First-principles data

Hg₂Cd [No. 139] by DFT-r2SCAN (remark: the lattice has imaginary phonons at 295 K in one or more functionals) → lattice parameter along the a axis 4.069 angstrom, c-axis lattice parameter 8.617 angstrom [observed: a = 3.965, c = 8.607 Å (C11b)]
Zr-doped polar orthorhombic (Pca2_1) HfO₂ with Zr on 25% of cation sites, the dopants filling adjacent cation planes normal to the polar phase's c axis in turn, σ = 0, Hf₂₄Zr₈O₆₄ supercell by DFT-r2SCAN → unit-cell edge length a 5.257 angstrom, cell length b 5.040 angstrom, c-axis lattice parameter 5.069 angstrom
Ru₂Al₃ [No. 139] by DFT-r2SCAN → lattice parameter along the a axis 3.077 angstrom, c-axis lattice parameter 14.277 angstrom
AuTlSb [Pna21], axes c < a < b by DFT-r2SCAN (remark: without dispersion, so weakly bound layers or chains may lie too far apart) → lattice parameter along the a axis 6.645 angstrom, unit cell dimension b 14.638 angstrom, c-axis lattice parameter 6.615 angstrom